Computed values

Compound  Symmetry  System  Method  Computed band gap [eV]  experiment
CoZnTe2  P-4m2  on the lattice of MnZnTe2  r²SCAN  1.06  -
InSc3N4  Pmm2  +2% biaxial strain in the (001) plane  HSE  2.38  -
monoclinic ordered PbS0.75Te0.25  Cm  -  revPBE  1.24  -
rhombohedral ordered In0.4Ga0.2Al0.4P  R3m  -  GGA-PBEsol  1.06  -
tetragonal NaLiAsPN4  I-4  +0.75% uniaxial strain along [001]  HSE06@PBE  5.46  -
L10 NiPt  P4/mmm  no spin  GGA-PBE  0.00  Pt0.5Ni0.5 (alloy, disordered fcc, Fm-3m): band gap 0 eV (a metal, no gap)
orthorhombic Au4CuIn2Sn  Pmm2  -  r2SCAN+D3(BJ)  0.00  -
HgBr  I4/mmm  +0.8% uniaxial strain along [100]  HSE06@PBE  2.70  -